Crystal  Space group  Theory  Volume [A^3/atom]
Mo2SeTe3  P3m1  rVV10  25.2